Calculated properties

At the LC-ωPBE-D3(BJ)/SMD//B3LYP-D4 level, the aqueous reaction CH3C(O)OOH + SiH3(GeH3) → CH3COOH + GeH2(OH)(SiH3) (undissociated molecules at 1 mol/L in pure water, no explicit solvent) (remark: checked against only a few measurements) shows a Gibbs free energy of reaction at 25 °C of -356.3 kJ mol⁻¹.
At the LC-ωPBE-D3(BJ)/SMD//B3LYP-D4 level, the aqueous reaction HF + Ge(OH)(GeH3)(SiH3)2 → GeH4 + GeF(OH)(SiH3)2 (undissociated molecules at 1 mol/L in pure water, no explicit solvent) (remark: checked against only a few measurements; the continuum hydrates HF too weakly) shows a Gibbs free energy of reaction at 25 °C of -33.3 kJ mol⁻¹.
According to DLPNO-CCSD(T)/CBS//B3LYP-D4 plus ωB97M-V/SMD solvation, the solution-phase reaction NH₃ + SiH(SiH₃)₃ → SiH(NH₂)(SiH₃)₂ + SiH₄ (solvent: water) (1 M in pure H2O, no dissociation, no explicit solvent waters) (remark: checked against only a few measurements) has a Gibbs free energy of reaction at 25 °C of -18.1 kJ mol⁻¹.
At the DLPNO-CCSD(T)/CBS//B3LYP-D4 plus ωB97M-V/SMD solvation level, the solution-phase reaction CH₃C(O)OOH + Ge(OH)₃(GeH₃) → CH₃COOH + Ge(OH)₃(OGeH₃) (solvent: water) (1 M in pure H2O, no dissociation, no explicit solvent waters) (remark: checked against only a few measurements) shows a Gibbs free energy of reaction at 25 °C of -373.3 kJ mol⁻¹.
According to ωB97M-V/C-PCM//B3LYP-D4, H₂O₂ + Al(OH)₂(OAlF₂(H₂O))(H₂O) = AlF₂(OOH)(H₂O) + Al(OH)₃(H₂O) (aqueous, left to right) (1 M in pure H2O, no dissociation, no explicit solvent waters) (remark: checked against only a few measurements) has a Gibbs free energy of reaction at 25 °C of 65.3 kJ mol⁻¹.
According to r2SCAN-D4/SMD//B3LYP-D4, the solution-phase reaction HF + SiH(SiH₃)₃ → SiHF(SiH₃)₂ + SiH₄ (solvent: water) (1 M in pure H2O, no dissociation, no explicit solvent waters) (remark: checked against only a few measurements; the continuum hydrates HF too weakly) has a Gibbs free energy of reaction at 25 °C of -85.0 kJ mol⁻¹.
According to DLPNO-CCSD(T)/CBS//B3LYP-D4 plus ωB97M-V/SMD solvation, the aqueous reaction H2O + H14OSi9 (SMILES O[Si]12[SiH2][SiH]3[SiH2][SiH]([SiH2][SiH]1[SiH2]3)[SiH2]2) → H16O2Si9 (SMILES O[Si]1(O)[SiH2][SiH]2[SiH2][SiH2][SiH2][SiH]([SiH2]2)[SiH2]1) (1 M in pure H2O, no dissociation, no explicit solvent waters) (remark: checked against only a few measurements) has a Gibbs free energy of reaction at 25 °C of -66.1 kJ mol⁻¹.
According to PBE0-D3(BJ)/SMD//B3LYP-D4, the solution-phase reaction H₂O + Te(GeH₃)(GeH₂OH) → TeH(GeH₃) + GeH₂(OH)₂ (solvent: water) (1 M in pure H2O, no dissociation, no explicit solvent waters) (remark: checked against only a few measurements) has a Gibbs free energy of reaction at 25 °C of 28.8 kJ mol⁻¹.
According to ωB97M-V/SMD//B3LYP-D4, the aqueous reaction Si(NH2)2(NHSiH3)2 + H3PO4 → SiH3(NH2) + Si(NH2)2(NHSiH3)(OP(O)(OH)2) (undissociated molecules at 1 mol/L in pure water, no explicit solvent) (remark: checked against only a few measurements) has a Gibbs free energy of reaction at 25 °C of -66.4 kJ mol⁻¹ and an electronic energy of reaction of -76.7 kJ mol⁻¹.
At the ωB97M-V/C-PCM//B3LYP-D4 level, the aqueous-phase reaction between H₂O₂ and Hf(OH)₃(OAl(OH)₂(H₂O)) producing Hf(OH)₃(OOH) and Al(OH)₃(H₂O) (1 M in pure H2O, no dissociation, no explicit solvent waters) (remark: checked against only a few measurements) shows a Gibbs free energy of reaction at 25 °C of 12.5 kJ mol⁻¹.
According to LC-ωPBE-D3(BJ)/SMD//B3LYP-D4, the aqueous reaction Si(NH2)3(NHSi(OH)3) + H3PO4 → Si(NH2)3(OP(O)(OH)2) + Si(OH)3(NH2) (1 M in pure H2O, no dissociation, no explicit solvent waters) (remark: checked against only a few measurements) has a Gibbs free energy of reaction at 25 °C of -76.5 kJ mol⁻¹.
At the r2SCAN-D4/SMD//B3LYP-D4 level, the solution-phase reaction HCl + Ge(OH)₃(OGeH₃) → GeH₃(OH) + GeCl(OH)₃ (solvent: water) (1 M in pure H2O, no dissociation, no explicit solvent waters) (remark: checked against only a few measurements) shows a Gibbs free energy of reaction at 25 °C of -29.8 kJ mol⁻¹.
At the ωB97M-V/C-PCM//B3LYP-D4 level, the transformation of Si(OH)₃(OAs(OH)₂) into Si(OH)₃(OP(O)(OH)₂) by aqueous H₃PO₄ with release of As(OH)₃ (1 M in pure H2O, no dissociation, no explicit solvent waters) (remark: checked against only a few measurements) shows a Gibbs free energy of reaction at 25 °C of -1.0 kJ mol⁻¹.
According to DLPNO-CCSD(T)/CBS//B3LYP-D4 plus ωB97M-V/SMD solvation, the aqueous reaction HF + Si(OH)3(GeH3) → SiF(OH)3 + GeH4 (undissociated molecules at 1 mol/L in pure water, no explicit solvent) (remark: checked against only a few measurements; the continuum hydrates HF too weakly) has a Gibbs free energy of reaction at 25 °C of -143.8 kJ mol⁻¹.
According to ωB97M-V/SMD//B3LYP-D4, the aqueous reaction HF + Zn(OH)(OZn(OH)(H2O)2)(H2O)2 → ZnF(OH)(H2O)2 + Zn(OH)2(H2O)2 (undissociated molecules at 1 mol/L in pure water, no explicit solvent) (remark: checked against only a few measurements; the continuum hydrates HF too weakly) has a Gibbs free energy of reaction at 25 °C of -2.6 kJ mol⁻¹ and an electronic energy of reaction of 31.6 kJ mol⁻¹.
At the DLPNO-CCSD(T)/CBS//B3LYP-D4 plus ωB97M-V/SMD solvation level, the aqueous reaction H3PO4 + SiH2(SiH3)2 → P(O)(OH)2(OSiH2SiH3) + SiH4 (undissociated molecules at 1 mol/L in pure water, no explicit solvent) (remark: checked against only a few measurements) shows a Gibbs free energy of reaction at 25 °C of -65.7 kJ mol⁻¹.